Calculated properties

crystal	space group	method	ΔH_f [eV atom⁻¹]
trigonal Nb₄Ti₂O₂N₅	#164	r²SCAN	-1.83